Simulation summary

Within PBEsol, monoclinic TaVSb2O10 (space group #8) is found to have an average distance from Ta to its 6 nearest neighbors of 1.995 Å and an average distance from V to its 6 nearest neighbors of 1.915 Å. Within PBEsol, triclinic hafnium tantalum tungsten oxide HfTaW2O8 (space group #2) is found to have an average distance from Ta to its 6 nearest neighbors of 2.038 Å. Within PBEsol, wolframite-type scandium orthotantalate is found to have an average distance from Ta to its 6 nearest neighbors of 2.003 Å. triclinic tantalum tungsten molybdenum sulfide TaW2MoS8 (space group #1) was studied in PBE+D3(BJ), where its average distance from Ta to its 6 nearest neighbors equals 2.442 Å. Within PBEsol, Al2TaNbO8 (space group Cm) is found to have an average distance from Ta to its 6 nearest neighbors of 2.006 Å and an average distance from Nb to its 6 nearest neighbors of 2.011 Å. Within r²SCAN, M'-type lutetium orthotantalate is found to have an average distance from Ta to its 6 nearest neighbors of 2.020 Å. monoclinic scandium tantalum niobium oxide Sc2TaNbO8 (space group #8) was studied in r²SCAN, where its average distance from Ta to its 6 nearest neighbors equals 1.991 Å and its average distance from Nb to its 6 nearest neighbors equals 1.993 Å. TaMoO4 (space group P21/c) was studied in PBE, where its average distance from Ta to its 6 nearest neighbors equals 2.035 Å. Within PBEsol, orthorhombic vanadium tantalum niobium oxide V2TaNbO8 (space group #21) is found to have an average distance from Ta to its 6 nearest neighbors of 1.978 Å. Within r²SCAN, orthorhombic TaNb2AlCN3 (space group #25) is found to have an average distance from Ta to its 6 nearest neighbors of 2.260 Å. orthorhombic HfTi2Ta2NbN6 (space group #25) was studied in PBE, where its average distance from Ta to its 6 nearest neighbors equals 2.205 Å. Hf2Zr2TaNbN6 (space group Amm2) was studied in r²SCAN, where its average distance from Ta to its 6 nearest neighbors equals 2.265 Å.